Calculated properties

With r²SCAN, we obtain for C at the Σ17 (530)[001] symmetric tilt grain boundary in bcc W (interstitial, 1.14 solute atoms per nm²) a shortest C-W distance of 2.16 Å, a Bader charge of the C solute of -1.55 e and an expansion normal to the boundary, relative to the clean one of 0.01 Å.